Simulation summary

HSE06 gives a C-on-Si antisite neighboring a C-on-Si antisite in 3C-SiC (in its lowest form at each charge) (remark: not checked against measurements) a formation energy relative to the unstrained crystal at +1.5% hydrostatic volume strain, charge +1, Fermi energy at the valence band edge of 336 meV, a strain-induced change in formation energy of the defect in charge state +1 with the Fermi level at the valence band maximum, most favourable orientation, (001) biaxial strain of +2% of 634 meV, a formation enthalpy change of the defect in charge state +1 with uniaxial loading along [110] to -1% strain, preferred orientation, Fermi energy at the valence-band edge of -155 meV and a formation enthalpy change of the defect in charge state +1 with uniaxial loading along [110] to +1% strain, preferred orientation, Fermi energy at the valence-band edge of 103 meV.

HSE06 predicts that an Al-vacancy complex in Si (in its lowest form at each charge) has a formation energy relative to the unstrained crystal at +1.5% hydrostatic volume strain, charge +1, Fermi energy at the valence band edge of 42 meV and a formation enthalpy change of the defect in charge state +1 with uniaxial loading along [110] to +1% strain, preferred orientation, Fermi energy at the valence-band edge of 36 meV.